Computed values

1. otherwise Br-covered Si(001)-2×1, reaction Si2H6(g) → Si2H5* + H* (dissociative adsorption) at the two atoms of one dimer (bare Si and bare Si), 2.36 nm² cell: transition-state theory on HSE06-D3(BJ)//r2SCAN+rVV10 with a CCSD(T) cluster correction (remark: r2SCAN+rVV10 missed its lab check on barriers) log10(rate/s⁻¹) per free site from the gas at 1 Torr, 400 °C 3.5, log10(rate/s⁻¹) per free site from the gas at 1 Torr, 600 °C 3.0, log10(rate/s⁻¹) per free site from the gas at 1 Torr, 800 °C 2.8, log10(rate/s⁻¹) per free site from the gas at 1 Torr, 1000 °C 2.7, log10 of the rate coefficient in s⁻¹ for crossing the barrier out of the adsorbed state at 400 °C 10.4, log10 of the rate coefficient in s⁻¹ for crossing the barrier out of the adsorbed state at 600 °C 10.8
2. amorphous SiO2 with a surface Si-CH3 density of 4.1 nm⁻², etch step (*O)3Si(CH3) + HF(g) → (*O)3SiF + CH4(g) (HF replacing CH3), Si center with bond distances of 1.61, 1.64 and 1.66 Å to O and 1.84 Å to C before reaction, 1.84 Å bond cleaved, 1.45 nm² simulation cell: transition-state theory on HSE06-D3(BJ)//r2SCAN+rVV10 with a CCSD(T) cluster correction (remark: r2SCAN+rVV10 missed its lab check on barriers; may include the release of crowding strain; one patch of a glass that a learned potential made; one site of one small amorphous model) log10(r/s⁻¹) for barrier crossing per vacant site from the gas at 1 Torr and 25 °C -28.8, log10(r/s⁻¹) for barrier crossing per vacant site from the gas at 1 Torr and 250 °C -15.4, log10(r/s⁻¹) for barrier crossing per vacant site from the gas at 1 Torr and 600 °C -8.2, common logarithm of the rate coefficient in s⁻¹ for crossing the barrier from the adsorbed state at 25 °C -25.1, common logarithm of the rate coefficient in s⁻¹ for crossing the barrier from the adsorbed state at 250 °C -9.4, common logarithm of the rate coefficient in s⁻¹ for crossing the barrier from the adsorbed state at 600 °C -1.0